Calculated properties

RPBE//r2SCAN+rVV10 run on (101) face of α-cristobalite SiO2 carrying 4.9 NH2 per nm², etch step (*O)SiF3 + HF(g) + NH3(g) → *OH + NH3(g) + SiF4(g) (HF breaking the last Si-O back bond, with NH3 as the proton's relay; once the site has reacted with 2 HF), cell area 1.63 nm² (remark: not checked against measurements; the surface is metastable, as it has a lower form) finished: co-adsorption energy of both molecules before reaction (negative if bound) = -0.61 eV, reaction energy (from the separated reactants to the separated products) = -0.17 eV, reaction energy (from the separated reactants to the separated products, at the best site found) = -0.45 eV, reaction energy (from the separated reactants to the adsorbed products, before desorption) = -0.33 eV